Simulation summary

According to r2SCAN+rVV10, the reaction Si-CH3 + H2O → Si-OH + CH4 of one molecule with one Si-CH3 bond in porous carbon-doped oxide (SiCOH) with a methyl-to-silicon ratio of 2:3 (Si27C18O45H54 supercell) (final state of the reaction at one representative bond, initial d(Si–C) = 1.84 Å, attacked Si bound to 3 O + 1 C, leaving C to 3 H + 1 Si, initial angles to the bond at C = 110°, 111°, 111°) (remark: the glass is a bond-switching model) has a distance from the attacked Si to the molecule's O of 1.62 Å.